{"compound": "gaseous WCl4Br", "system": "name: bromotetrachlorotungsten", "method": "ωB97X-D3(BJ)", "maximum Hirshfeld atomic spin population for Cl": 0.08, "Hirshfeld spin population on the Br atom": 0.06}
{"compound": "amorphous HfO2 surface with an OH density of 6.7 nm⁻²", "system": "inhibitor layer of hexanethiol (bound by HexSH + OH* → C6H13S* + H2O), cell footprint 1.19 nm²", "method": "rev-vdW-DF2//r2SCAN+rVV10", "remark": "r2SCAN+rVV10 missed its lab check on layers' densities and losses; one patch of a glass that a learned potential made; the full layer is unfavourable at 200 °C and 100 Pa", "saturation density of molecules, until sites are exhausted or further molecules bind over 0.8 eV more weakly than the first [molecules per nm²]": 4.2}
{"compound": "isolated neutral Br–Cs atom pair", "system": "best candidate found for the electronic ground state", "method": "scalar-relativistic r2SCAN", "ε_HOMO(R = 1.3 Å) [eV]": -2.63, "ε_HOMO(R = 1.4 Å) [eV]": -2.22, "ε_HOMO(R = 1.5 Å) [eV]": -2.62, "ε_HOMO(R = 1.6 Å) [eV]": -2.58, "ε_HOMO(R = 1.8 Å) [eV]": -2.56, "ε_HOMO(R = 2 Å) [eV]": -3.36}
{"compound": "Ca:HfO2 in the antipolar Pbca phase, 9.38 cation% Ca, with compensating V_O on 4.69% of O sites", "system": "0 GPa, Hf29Ca3O61 quasirandom supercell, single configuration", "method": "LDA", "remark": "not checked against measurements", "shortest cell edge in the pseudocubic setting [Å]": 5.004, "middle pseudocubic lattice parameter [Å]": 5.063, "longest pseudocubic lattice parameter [Å]": 5.133}
{"compound": "Si(100)-2×1:H, with a single H on every dimer atom", "system": "reaction PCl3 → PCl2* + Cl* (opening one of the surface's Si-Si bonds), surface cell area 1.18 nm², p = 10 Pa", "method": "transition-state theory on ωB97M-V//r2SCAN+rVV10", "remark": "r2SCAN+rVV10 missed its lab check on sticking probabilities; with estimated vibrations", "log10(net TOF / s⁻¹) at 150 °C, without competing reactions": -17.3, "log10(net TOF / s⁻¹) at 250 °C, without competing reactions": -14.1, "log10(net TOF / s⁻¹) at 350 °C, without competing reactions": -11.8, "log10(net TOF / s⁻¹) at 450 °C, without competing reactions": -10.2}
{"compound": "β-Si3N4(0001) surface with 6.0 NH2/nm² and 6.0 NH/nm²", "system": "reaction N-HfCl3* + NH3 → N-HfCl2(NH2)* + HCl (co-reactant's ligand exchange; following N-H* + HfCl4 → N-HfCl3* + HCl; the grafted Hf is bonded to one N and three NH2 of the surface), cell cross-section 1.50 nm² parallel to the surface", "method": "HSE06-D3(BJ)//r2SCAN+rVV10", "remark": "not checked against measurements", "ΔE_ads before reaction (negative if bound) [eV]": -0.55, "net reaction energy including product desorption, from separated reactants to separated products [eV]": 1.24, "E_rxn with the gaseous product still adsorbed, relative to the separated reactants [eV]": 0.68, "desorption energy of the gaseous product [eV]": 0.56}
{"compound": "the reaction Mo(CO)4* → Mo(CO)3* + CO* on Mo(321)", "method": "harmonic transition-state theory on optB88-vdW//rev-vdW-DF2", "remark": "the same calculation in rev-vdW-DF2 missed its lab check on barriers", "log10(kf/s⁻¹) at 200 °C": 6.4, "log10(kf/s⁻¹) at 300 °C": 7.4, "log10(kf/s⁻¹) at 400 °C": 8.1, "log10 of the backward rate constant in site⁻¹ s⁻¹ at 300 °C and unit coverages": 3.5}
{"compound": "zirconia", "space_group": "Pca21", "system": "Ti_{i} center", "method": "G0W0 from r2SCAN + r2SCAN relaxation energies", "remark": "a lower state may be missing; less sure for a partly filled d or f shell; a charge may not be stable; the host's gap may be too narrow; not converged with the cell's size; not checked against measurements", "E(0/1+) - E_VBM [eV]": 4.20}
{"compound": "hydroxylated α-Al2O3(0001) slab carrying 15.3 bridging OH groups per square nanometer of surface", "system": "B atom (bonded to 3 C, and to O of the surface) of intact adsorbed BMe3, θ = 0.73 nm⁻²", "method": "r2SCAN+rVV10", "shortest B–C bond [Å]": 1.62, "maximum B–C bond length [Å]": 1.63, "B–O(surf) bond length [Å]": 1.70, "height above the topmost non-hydrogen atom of the adsorbate-free surface [Å]": 2.0}
{"compound": "one additional N atom incorporated in an amorphous Ta2N matrix", "system": "in one cell, at the highest saddle of the easiest endless path, with nearby atoms Ta 1.98, Ta 2.01, Ta 2.01, Ta 2.02 Å away, without zero-point energy", "method": "PBEsol on rescaled r2SCAN geometries", "remark": "not checked against measurements; exchange with the host's own atoms wasn't searched, and may be easier; for H in metallic glasses such barriers are mostly above the measured ones; a learned potential made the glass", "per-atom permeation barrier relative to gaseous N2 [eV]": -0.42, "diffusion barrier [eV]": 1.98}
{"compound": "gaseous Ti(NH2)(NMe2)", "system": "name: amido(dimethylamido)titanium", "method": "ωB97M-V//ωB97X-D3(BJ)", "remark": "not checked against measurements; a structure keeps a stray imaginary mode; spin-contaminated", "EA (vertical) [eV]": 0.27}
{"compound": "a-In–Ga–Zn–O with cation ratio In:Ga:Zn = 1:3:2", "system": "O atom (bonded to 1 In, 1 Ga and 1 Zn at 1.79 to 2.12 Å), non-defective cell, melt-quench realization 5", "method": "LAK on r2SCAN geometries", "remark": "such values missed their lab check; a learned potential made the glass", "electric quadrupole coupling constant C_Q of the O-17 nucleus [MHz]": 5.40}
{"compound": "underdense amorphous InGaZnO4 of density 5.53 g/cm³", "system": "O atom (bonded to 3 Ga; 2.94 Å from the defect) at an O vacancy (charge 0; the missing O was bonded to 3 In and 1 Ga; nearest metals In at 1.5 Å, Ga at 1.8 Å, In at 2.6 Å, In at 2.7 Å and Ga at 3.2 Å)", "method": "r²SCAN", "remark": "such values missed their lab check; a learned potential made the glass; includes a lasting rearrangement of the glass", "electric quadrupole coupling constant C_Q of the O-17 nucleus [MHz]": 6.07, "asymmetry parameter of the nuclear quadrupole interaction": 0.46}
{"compound": "reaction Co(EtCp)* → Co(cyclo[C(CHCH3)CHCHCHCH])* + H* on Si-terminated CoSi2(111)", "method": "RPBE//rev-vdW-DF2", "barrier height from the adsorbed reactant to the transition state [eV]": 1.16}
{"compound": "amorphous SiO2 surface with an OH density of 4.1 nm⁻²", "system": "ethanol adsorbed, surface cell area 1.45 nm², p = 10 Pa", "method": "transition-state theory on HSE06-D3(BJ)//r2SCAN+rVV10", "remark": "not checked against measurements; one patch of a glass that a learned potential made; the slab has a lower form", "log10 θeq of the intact molecule at 250 °C, neglecting reactions": -3.7}
{"compound": "CH3NH2 adsorbed on NiSi(111) exposing both Ni and Si atoms", "method": "detailed balance with unit sticking on rev-vdW-DF2", "remark": "this method missed its lab check on binding energies", "log10(k_des/s⁻¹) at 200 °C": 2.1, "log10(k_des/s⁻¹) at 300 °C": 4.6, "log10(k_des/s⁻¹) at 400 °C": 6.3}